DFT results

Ca7O88ScTa32 (P312) | HSE06 | calculated band gap 0.00 eV
Ca16Cr15AsO48 (P-1) | r2SCAN+U (remark: the magnetic order is undecided) | largest atomic moment 2.13 μB | magnetisation 0.01 T
AlCo2Y2 (Immm) | r²SCAN | density 5.60 g/cm³ | energy above competing phases 8 meV/atom | cohesive energy 4.53 eV/atom | states at Fermi level 0.42 per eV per atom
Zn2SnGeP4 (I-4) | r2SCAN+rVV10 | elongation of the equilibrium shape 1.05 | flatness of the equilibrium shape 1 | share of the equilibrium shape on its main form of face 24 % | mean surface energy of the equilibrium shape 1.04 J/m² | formation energy of a 5 nm particle -0.097 eV per atom | sphericity of the equilibrium shape 0.97
Pt3Ta (P2_1/m) | r²SCAN | bulk modulus 285 GPa
Al3Fe4Si (P4/mmm) | r²SCAN | largest atomic moment 2.57 μB | magnetisation 0.00 T | size of the spin polarisation at Fermi level 0.00 % | lead of parallel spins over the best other order -27 meV per magnetic atom
BaCaPb (Pnma) | r2SCAN+rVV10 | formation energy -0.78 eV per atom
Cu2MgPd6 (P4_2/mnm) | r²SCAN | calculated band gap 0.00 eV
Bi2Ge2Se5 (P-3m1) | HSE06 | calculated band gap 0.62 eV
As2RbRe3 (C2/m) | r²SCAN | net magnetic moment 0.00 μB per atom
Ga3O7SrY (Cmm2) | HSE06 | calculated least direct gap 4.99 eV
ordered Hf0.5Ti0.5N (R-3m), (10-14)-oriented surface | the study of adsorption in HSE06 (starting from r2SCAN's structures) | adsorption energy of O by HSE06 -0.969 eV